DFT results

Ge_Al in AlLiSi2O6 (space group C222) (1 out of 4) was studied in LAK, where its net spin moment of the cell equals 1 μB and its largest spin moment on one atom equals 0.291 μB.
Within LDA, Mn_Cr in a sheet of CrPS3Te (1 out of 6) is found to have a net spin moment of the cell of 17 μB and a largest spin moment on one atom of 2.873 μB.
Within r²SCAN+D3(BJ), Mg_Li in IrLiF6 (space group R-3) (1 out of 4) is found to have a net spin moment of the cell of 7 μB and a largest spin moment on one atom of 1.036 μB.
Bi substituting for S in Cs3KS2 (space group P-4m2) (1 in 8) was studied in r2SCAN, where its net spin moment of the cell equals 1 μB and its largest spin moment on one atom equals 0.637 μB.